Calculated properties

When the point defect Mn_B in zincblende BP is calculated with r²SCAN, the QTAIM charge of the Mn atom with the defect in the 0 charge state is 0.51 e and the QTAIM charge of the Mn atom with the defect in the -1 charge state is 0.45 e.